fcc Rh Σ7 (321)[-111] symmetrical tilt boundary containing Zr, one solute atom per 0.81 nm² / r2SCAN meta-GGA (remark: this method missed its lab check) / ΔE$_{seg}$ for the most stable segregation site, bulk Rh substitutional reference (negative = attractive) -0.41 eV